Computed values

formula  system  theory  shortest bond from adsorbate Cl to surface Cu [Å]
CH3Cl adsorbate on the clean (111) surface of copper  1.14 intact molecules per nm²  rev-vdW-DF2  2.62